{"compound": "Bi2O2Se", "space_group": "C2/c", "system": "bismuth on the selenium site (Bi_Se)", "method": "r2SCAN+rVV10 with HSE06 band edges", "remark": "further charges may be stable", "emission width at 300 K (hole capture at charge -1) [eV]": 0.34}